{"formula": "Sn3Si2CGe4", "sg": "Imm2", "xc": "r²SCAN", "remark": "doubtful: it includes the strain energy of another functional's geometry", "ΔEf [eV per atom]": 0.19}